Calculated properties

BeGa2SiAs4 [I-4] by r2SCAN → crystal density 4.77 g cm⁻³, signed distance to the hull of all other phases (positive above) 4 meV atom⁻¹, atomization energy per atom 3.57 eV per atom
Pca21 ZrO2(100) on Cmc21 Si2N2O(110), fit 2 by r2SCAN+rVV10 → work per unit area to separate the interface into two free surfaces 2.68 J/m2, shortest film–substrate distance 1.66 Å, interfacial dipole shift -0.575 eV
trigonal HfS2(0001)/monoclinic SrSiO3(10-1) interface by r2SCAN+rVV10 → work per unit area to separate the interface into two free surfaces 0.548 J/m2, shortest film–substrate distance 2.08 Å, interfacial dipole shift 1.26 eV
P-3m1 Ti2O(01-11) on P63mc AlN(11-20), fit 2 by r2SCAN+rVV10 with HSE06 band edges (remark: this method failed a lab check: a barrier's change between two metals on one substrate) → electron barrier height 2.09 eV, hole barrier height 3.55 eV
F-43m GaSb(110) on Cmcm BaPdS2(110), fit 2 by r2SCAN+rVV10 → work per unit area to separate the interface into two free surfaces 0.433 J/m2, shortest film–substrate distance 2.49 Å, interfacial dipole shift 1.39 eV
Cc Cu2GeS3(010) on Cc Cu2SiS3(010), fit 2 by r2SCAN+rVV10 → work per unit area to separate the interface into two free surfaces 1.30 J/m2, shortest film–substrate distance 2.21 Å, interfacial dipole shift -0.0576 eV
monoclinic InSeS [P21/c] by HSE06 → calculated energy gap 2.12 eV
Sc3Si5/BeTe(001) contact by r2SCAN → interfacial energy 0.174 J/m2
hexagonal HfB2(0001) deposited on cubic K2Se(111) by r2SCAN+rVV10 with HSE06 band edges (remark: this method failed a lab check: a barrier's change between two metals on one substrate) → electron barrier height 2.52 eV, hole barrier height 0.442 eV
Fm-3m AcH2(111) on P-3m1 MgCl2(0001) by r2SCAN+rVV10 with HSE06 band edges (remark: this method failed a lab check: a barrier's change between two metals on one substrate) → electron barrier height 0.00726 eV, hole barrier height 6.99 eV
monoclinic TaAs2(20-1)/tetragonal LiOH(001) interface by r2SCAN+rVV10 (remark: this method failed a lab check: work of separation) → work per unit area to separate the interface into two free surfaces 0.388 J/m2
ZnSe–InxAl1−xP (x = 0.75) heterointerface on In0.75Al0.25P(110) by HSE06 + spin-orbit coupling → band offset VBM(ZnSe) − VBM(In0.75Al0.25P) -0.277 eV, calculated Eg(ZnSe) 2.06 eV, calculated Eg(In0.75Al0.25P) 1.96 eV
hexagonal LaZn5(11-21)/cubic CaO(100) interface by r2SCAN+rVV10 (remark: this method failed a lab check: work of separation) → work per unit area to separate the interface into two free surfaces 0.946 J/m2
Ba2TiO4 [I4/mmm] by r2SCAN → total magnetic moment per atom 0.00 μ_B/atom
rhombohedral LaCuO2(11-20)/TiO2(100) (P42/mnm) heterostructure by r2SCAN+rVV10 with HSE06 band edges → band offset VBM(LaCuO2) − VBM(TiO2) 2.16 eV, band offset CBM(LaCuO2) − CBM(TiO2) 2.60 eV
R3m Ga3PO7(11-20) on Pna21 MgSiN2(120) by r2SCAN+rVV10 → work per unit area to separate the interface into two free surfaces 2.63 J/m2, shortest film–substrate distance 1.80 Å, interfacial dipole shift 0.901 eV